Computed values

crystal & case & method & remark & result \\
\hline
reaction 2 [RuF5]2(g) + 16 SiH3Cl(g) → Ru4Si3(s) + 5 SiF4(g) + 8 SiCl2(g) + 24 H2(g) & - & r2SCAN+rVV10//rev-vdW-DF2 & this method missed its lab check, putting depositions too far uphill & reaction energy (electronic) -30.67 eV \\
reaction Cu(hfac)(vtms)(g) + 2 Al(C2H5)3(g) → CuAl(s) + Al(C2H5)2(hfac)(g) + vtms(g) + 2 C2H4(g) + 2 C2H6(g) & hfac: hexafluoroacetylacetonate, vtms: vinyltrimethylsilane, SiC5H12 & optB88-vdW//rev-vdW-DF2 & this method missed its lab check, putting depositions too far uphill & reaction energy (electronic) -2.07 eV; Gibbs free energy of reaction at 200 °C and 1 bar partial pressure of each gas -3.93 eV; Gibbs free energy of reaction at 300 °C and 1 bar partial pressure of each gas -4.30 eV; Gibbs free energy of reaction at 400 °C and 1 bar partial pressure of each gas -4.65 eV \\
reaction 2 Ni(dmap)2(g) + SiHCl3(g) + H2(g) → Ni2Si(s) + 2 Hdmap(g) + 2 CH3N(CH3)CH2C(CH3)O(g) + 3 HCl(g) & Hdmap: 1-dimethylamino-2-propanol, dmap: 1-dimethylamino-2-propoxide & RPBE//rev-vdW-DF2 & this method missed its lab check, putting depositions too far uphill & reaction energy (electronic) -0.56 eV; Gibbs free energy of reaction at 200 °C and 1 bar partial pressure of each gas -3.76 eV; Gibbs free energy of reaction at 300 °C and 1 bar partial pressure of each gas -4.39 eV; Gibbs free energy of reaction at 400 °C and 1 bar partial pressure of each gas -5.02 eV \\
reaction W((CH3)3CN)2(N(CH3)2)2(g) + 2 Zn(C2H5)2(g) → W(s) + 2 Zn(g) + 2 CH3C(CH2)CH3(g) + 4 C2H4(g) + 4 HCN(g) + 7 H2(g) & - & r2SCAN+rVV10//rev-vdW-DF2 & this method missed its lab check, putting depositions too far uphill & reaction energy (electronic) 15.51 eV; Gibbs free energy of reaction at 200 °C and 1 bar partial pressure of each gas 3.02 eV; Gibbs free energy of reaction at 300 °C and 1 bar partial pressure of each gas 0.85 eV; Gibbs free energy of reaction at 400 °C and 1 bar partial pressure of each gas -1.34 eV \\
reaction Ni(iPr-dad)2(g) + Al(C2H5)3(g) → NiAl(s) + 2 iPr-dad(g) + 3/2 C2H4(g) + 3/2 C2H6(g) & iPr-dad: 1,4-diisopropyl-1,4-diazabutadiene & optB88-vdW//rev-vdW-DF2 & this method missed its lab check, putting depositions too far uphill & reaction energy (electronic) -0.01 eV; Gibbs free energy of reaction at 200 °C and 1 bar partial pressure of each gas -2.37 eV; Gibbs free energy of reaction at 300 °C and 1 bar partial pressure of each gas -2.83 eV; Gibbs free energy of reaction at 400 °C and 1 bar partial pressure of each gas -3.28 eV \\
reaction 2 Ni(iPr-dad)2(g) + 3 Al(C2H5)3(g) → Ni2Al3(s) + 8 CH3CCH(g) + 9 C2H4(g) + 8 HCN(g) + 33/2 H2(g) & iPr-dad: 1,4-diisopropyl-1,4-diazabutadiene & RPBE//rev-vdW-DF2 & this method missed its lab check, putting depositions too far uphill & reaction energy (electronic) 30.32 eV; Gibbs free energy of reaction at 200 °C and 1 bar partial pressure of each gas -0.55 eV; Gibbs free energy of reaction at 300 °C and 1 bar partial pressure of each gas -5.89 eV; Gibbs free energy of reaction at 400 °C and 1 bar partial pressure of each gas -11.23 eV \\
reaction AlH(CH3)2(g) → 1/4 Al4C3(s) + H2(g) + 5/4 CH4(g) & - & r2SCAN+rVV10//rev-vdW-DF2 & this method missed its lab check, putting depositions too far uphill & reaction energy (electronic) -1.48 eV; Gibbs free energy of reaction at 200 °C and 1 bar partial pressure of each gas -1.88 eV; Gibbs free energy of reaction at 300 °C and 1 bar partial pressure of each gas -1.94 eV; Gibbs free energy of reaction at 400 °C and 1 bar partial pressure of each gas -2.01 eV \\
the reaction Ir(hfac)(CO)2(g) + 1/2 BH3(g) → Ir(s) + 1/2 BH2OC(CF3)(CHC(CF3)(O))(g) + 1/2 Hhfac(g) + 2 CO(g) & Hhfac: hexafluoroacetylacetone (enol), hfac: hexafluoroacetylacetonate & RPBE//rev-vdW-DF2 & this method missed its lab check, putting depositions too far uphill & reaction energy (electronic) 0.54 eV; Gibbs free energy of reaction at 200 °C and 1 bar partial pressure of each gas -0.59 eV; Gibbs free energy of reaction at 300 °C and 1 bar partial pressure of each gas -0.81 eV; Gibbs free energy of reaction at 400 °C and 1 bar partial pressure of each gas -1.03 eV \\